Computed values

elemental silicon, (Au_{Si} + B_{Si}) complex, charge 0, spin 1, about C1 symmetry, nucleus: Si with 4 Si at 2.35 to 2.39 Å, 3.6 Å from the atom with the most spin, mean of 2 alike | PBEsol on HSE06 geometries (remark: the ground state is unsure; the isotropic part lacks core polarization) | ²⁹Si a_iso -19.4 MHz | anisotropic ²⁹Si hyperfine constant b (A∥ = a + 2b) -2.86 MHz
4H-carborundum, (P_{Si} + O_{i}) complex, 4H polytype, charge 0, spin 1/2, on the hexagonal site of Si, about Cs symmetry, nucleus: Si with 4 C at 1.84 to 1.88 Å, 2.75 Å from the atom with the most spin | DD-PBE0 on HSE06 geometries (remark: this charge is never the stable one; the isotropic part lacks core polarization) | ²⁹Si a_iso -17.8 MHz | anisotropic ²⁹Si hyperfine constant b (A∥ = a + 2b) -0.59 MHz